[r2SCAN] lutetium sesquiselenide (P3̄m1): ΔE (vs. R3̄c phase) = 49.68 meV/atom
[WC] tellurium(VI) oxide (P6₃22): ΔE (vs. R3̄c phase) = 71.39 meV/atom